Calculated properties

compound, space group, system, theory, remark, result
hydroxylated (101) face of α-cristobalite SiO2 with 4.9 OH nm⁻² present as single silanols, -, "band of the O-H stretch of OH bonded to Hf (the 3rd highest in wavenumber of 3 such; one mode per cell) at the reacting site before the step Hf-O-H* + GaMe3 → Hf-O-GaMe2* + CH4 (earlier: HfCl4 binds at O-H and loses Cl as HCl, then H2O replaces the grafted group's Cl with OH, releasing HCl (three times)), 1.6 nm² cell", rev-vdW-DF2, such values missed their lab check in r2SCAN+rVV10, harmonic wavenumber 3683 cm-1
monoclinic HfO2, No. 14, "Ti_Hf–Mg_Hf, in its lowest form at each charge", HSE06, its two charges lie on unlike sites or axes; not checked against measurements, transition level above valence band (0/-2) 1.38 eV; pressure coefficient of the transition level's height above the valence band (0/-2) 8 meV/GPa; pressure coefficient of the transition level's depth below the conduction band (0/-2) -8 meV/GPa